Relaxed structures from a DFT study of atomic Zn adsorbed on Mo(110) precovered with 14.3 Zn per nm²

They can include metastable forms and reference structures, such as a clean host or a free molecule. Learned potentials proposed many of the starting structures, and made any amorphous part.

A slab (Mo64Zn17), relaxed in rev-vdW-DF2 with the first 32 atoms held:
81
Lattice="10.9074 0 0 -3.6358 10.2836 0 0 0 25" pbc="T T F"
Mo 0 0 6
Mo 2.727 0 6
Mo 5.454 0 6
Mo 8.181 0 6
Mo -0.909 2.571 6
Mo 1.818 2.571 6
Mo 4.545 2.571 6
Mo 7.272 2.571 6
Mo -1.818 5.142 6
Mo 0.909 5.142 6
Mo 3.636 5.142 6
Mo 6.363 5.142 6
Mo -2.727 7.713 6
Mo 0 7.713 6
Mo 2.727 7.713 6
Mo 5.454 7.713 6
Mo 0.909 1.285 8.226
Mo 3.636 1.285 8.226
Mo 6.363 1.285 8.226
Mo 9.089 1.285 8.226
Mo 0 3.856 8.226
Mo 2.727 3.856 8.226
Mo 5.454 3.856 8.226
Mo 8.181 3.856 8.226
Mo -0.909 6.427 8.226
Mo 1.818 6.427 8.226
Mo 4.545 6.427 8.226
Mo 7.272 6.427 8.226
Mo -1.818 8.998 8.226
Mo 0.909 8.998 8.226
Mo 3.636 8.998 8.226
Mo 6.363 8.998 8.226
Mo 2.723 0.002 10.454
Mo 5.456 0.003 10.452
Mo 8.182 -0.001 10.457
Mo -0.905 2.57 10.454
Mo 1.812 2.573 10.458
Mo 4.543 2.572 10.458
Mo 7.27 2.568 10.452
Mo -1.819 5.141 10.457
Mo 0.902 5.147 10.467
Mo 3.632 5.147 10.458
Mo 6.359 5.145 10.454
Mo -2.719 7.708 10.467
Mo 0 7.714 10.456
Mo 2.73 7.709 10.454
Mo 5.457 7.707 10.457
Mo -3.63 10.282 10.457
Mo 3.64 1.293 12.64
Mo 9.085 1.278 12.639
Mo 5.448 3.85 12.639
Mo 8.168 3.838 12.615
Mo 2.727 3.857 12.638
Mo 0.922 9.017 12.615
Mo 3.642 9.005 12.639
Mo 6.363 8.999 12.636
Mo 0.909 1.286 12.664
Mo 6.362 1.286 12.654
Mo -0.005 3.862 12.672
Mo -0.909 6.428 12.697
Mo 1.812 6.43 12.671
Mo 4.545 6.428 12.664
Mo 7.279 6.425 12.673
Mo -1.813 8.993 12.673
Zn 8.171 0.007 14.841
Zn 2.689 0.092 14.844
Zn 10.02 2.492 14.842
Zn 1.822 2.627 14.845
Zn 4.545 2.572 14.843
Zn 7.272 2.581 14.834
Zn 8.942 4.96 14.846
Zn 3.584 5.121 14.844
Zn 6.262 5.147 14.843
Zn 2.807 7.72 14.842
Zn 5.494 7.746 14.844
Zn 0.122 7.913 14.847
Zn 7.254 10.236 14.845
Zn 1.809 10.28 14.834
Zn 0.862 5.177 14.87
Zn -2.682 7.682 14.873
Zn -0.911 6.428 16.599
